GGA-PBEsol run on tetragonal Au₂RbSi₂ (I4/mmm, tetragonal) finished: magnetic moment = 0.00 μB/atom